Calculated properties

AgFrO₂ in Cmcm was studied in PBEsol+U, where its bulk modulus K equals 28 GPa.
Within r²SCAN+D3(BJ), ordered LiCl₀.₅I₀.₅ in I4̄2d (remark: doubtful: it includes the strain energy of another functional's geometry) is found to have an E_f of -1.83 eV atom⁻¹.
Pb₂Fe in Fmmm was studied in PBEsol+DMFT, where its largest paramagnetic-state d-shell local moment at long times equals 2.073 μ_B and its maximum short-time (τ = 0) d-shell moment equals 2.457 μ_B.
ordered Mg₀.₂₅Cd₀.₂₅Zn₀.₅Te in P4̄2m was studied in PBEsol, where its bulk modulus K equals 44 GPa.
ordered Sn₀.₂₅Ge₀.₇₅Te in P3m1 was studied in rVV10, where its E_f equals -0.08 eV atom⁻¹.
Within HSE06, GaNaAs in C2/m is found to have a theoretical smallest valence-to-conduction band gap at the same k-point of 0.945 eV.
Within revTPSS, SnAu₂Cd in Pm (remark: doubtful: it includes the strain energy of another functional's geometry) is found to have an E_f of -0.16 eV atom⁻¹.
ordered LaIn₀.₅Al₀.₅ in Fm3̄m was studied in SevenNet-0 (machine-learned potential), where its GH equals 7.66 GPa, its VRH-averaged elastic modulus E equals 21.79 GPa, its single-crystal elastic constant C11 equals 50.04 GPa, its single-crystal elastic constant C12 equals 45.90 GPa, its single-crystal elastic constant C44 equals 16.85 GPa and its Poisson's ratio (Hill) equals 0.423.